Calculated properties

- Si (Fd3̄m), ordered Se-for-Si substitution (1 per 16 Si sites), charge-neutral Si₁₅Se cell with R3m symmetry: PBEsol (remark: a metastable form, as the cell has a lower one with no load) average lattice parameter a referred to the host unit cell 5.445 Å, mean angle between the b and c axes of the host cell 89.41 °, mean interaxial angle β of the host cell 89.41 °, mean cell angle γ of the host's cell 89.41 °
- the gas-phase protolysis SnClI3 + HI → SnI4 + HCl: PW6B95-D3(BJ)//ωB97X-D3(BJ) enthalpy change from reactants to products at 298 K -24.5 kJ/mol